First-principles data

r2SCAN molecular dynamics predicts that a primary Sb recoil in cubic gallium antimonide (F-43m) (4-fold coordinated by Ga, 144 atoms in the cell, 0 K, knock-on direction ≈3° from [111] and 68° from an outward bond vector, Ga atom 4.5 Å ahead and 2.3 Å off that line, one run with recoil energy 11.9 eV) has a distance between the recoiling atom and its original site 7.8 fs into the recoil of 0.34 angstrom, a distance between the recoiling atom and its original site 10.44 fs into the recoil of 0.45 angstrom, a distance between the recoiling atom and its original site 15.8 fs into the recoil of 0.67 angstrom, a distance between the recoiling atom and its original site 24.12 fs into the recoil of 1.01 angstrom, a distance between the recoiling atom and its original site 35.7 fs into the recoil of 1.45 angstrom and a distance between the recoiling atom and its original site 51.2 fs into the recoil of 2.01 angstrom.

r2SCAN molecular dynamics gives a primary As recoil in cubic aluminum arsenide (F-43m) (4-fold coordinated by Al, 144 atoms in the cell, 0 K, knock-on direction ≈3° from [-1-1-1] and 3° from an outward bond vector, Al atom 2.5 Å ahead and 0.1 Å off that line, one run with recoil energy 11.9 eV) a distance between the recoiling atom and its original site 61.25 fs into the recoil of 1.27 angstrom, a distance between the recoiling atom and its original site 92.46 fs into the recoil of 1.12 angstrom, a distance between the recoiling atom and its original site 136.29 fs into the recoil of 0.71 angstrom, a distance between the recoiling atom and its original site 204.46 fs into the recoil of 0.11 angstrom, a distance between the recoiling atom and its original site 301.86 fs into the recoil of 0.40 angstrom and a distance between the recoiling atom and its original site 452.82 fs into the recoil of 0.53 angstrom.